With SevenNet-l3i5+D3(BJ) (machine-learned potential), we obtain for PGaO2S [P4mm] a minimum optical phonon frequency ω_min at the Γ point (imaginary modes negative) of -346.5 1/cm.
Calculations on Pd7Hg [Fm-3m] with r2SCAN yield a minimum optical phonon frequency ω_min at the Γ point (imaginary modes negative) of 78.73 1/cm.
Calculations on ScBrI2 [C2/m] (at 3 GPa) with MACE-MPA-0+D3(BJ) (machine-learned potential) yield a minimum optical phonon frequency ω_min at the Γ point (imaginary modes negative) of 37.07 1/cm.
Calculations on SrMo2Si2C [P4/mmm] with SOGGA11 yield a minimum optical phonon frequency ω_min at the Γ point (imaginary modes negative) of 131.8 1/cm.
With r2SCAN, we obtain for Ag3Ga [Pm-3m] (+1.6% biaxial strain in the (111) plane) a minimum optical phonon frequency ω_min at the Γ point (imaginary modes negative) of 75.69 1/cm.
Calculations on Pb7Sn3 [C2/m] (+1% biaxial strain in the (001) plane) with PBEsol yield a minimum optical phonon frequency ω_min at the Γ point (imaginary modes negative) of 23.21 1/cm.
Calculations on HfTiCu [P4/nmm] with PBEsol yield a minimum optical phonon frequency ω_min at the Γ point (imaginary modes negative) of 77.58 1/cm, a phonon-induced electrical resistivity parallel to the basal plane at room temperature of 27.19 μΩ cm, a phonon-limited electrical resistivity ρ_c at room temperature of 40.67 μΩ cm, an electron-phonon coupling strength λ of 0.310 and an electron mean free path (EMFP) at room temperature of 6.330 nm.
Calculations on Zr2SnPtS8 [P3m1] with r²SCAN+D3(BJ) yield a minimum optical phonon frequency ω_min at the Γ point (imaginary modes negative) of 20.05 1/cm.
With HSE06, we obtain for LiSrZnF6 [P312] (+1.5% biaxial strain in the (0001) plane, other dimensions held) a minimum optical phonon frequency ω_min at the Γ point (imaginary modes negative) of -372.1 1/cm.
With SevenNet-0 (machine-learned potential), we obtain for Heusler FeCo2Ge (+2.4% uniaxial strain along [110], other dimensions held) a minimum optical phonon frequency ω_min at the Γ point (imaginary modes negative) of 53.83 1/cm.
Calculations on W2AuPd3 [Pmm2] with PET-MAD-S 1.6 (machine-learned potential) yield a minimum optical phonon frequency ω_min at the Γ point (imaginary modes negative) of 62.02 1/cm.
Calculations on Be4ZrTi [Immm] (-0.5% biaxial strain in the (001) plane) with r2SCAN yield a minimum optical phonon frequency ω_min at the Γ point (imaginary modes negative) of 89.58 1/cm.